First-principles data

## Sc2Al(10-10) surface in No. 194, slab thickness = 16.8 Å
r²SCAN results
calculated band gap: 0.00 eV

## FeCo2(0001) surface in No. 164, slab thickness = 18.5 Å
rSCAN results
calculated band gap: 0.00 eV

## Hf2ZrSe6 in No. 162, isolated sheet, 3-layer slab
PBE+D3(BJ) results
ionization energy: 5.45 eV

## Zr4Nb2SiCN4 in No. 8
PBEsol results
volume: 13.5 Å³/atom

## 2-manganese tetraphosphide in No. 2
MACE-MPA-0 (machine-learned potential) results
heat of formation: -0.37 eV/atom

## Li4Cu2AgAl in No. 166
PBEsol results
heat of formation: -0.03 eV/atom

## B1 hafnium(IV) carbide(001) surface, slab thickness = 11.6 Å
PBEsol results
calculated band gap: 0.00 eV

## Na3As-type trirubidium antimonide, Ge dopant on a Sb site (GeSb), site fraction 1/6
PBEsol results
ΔE_sub: 2.12 eV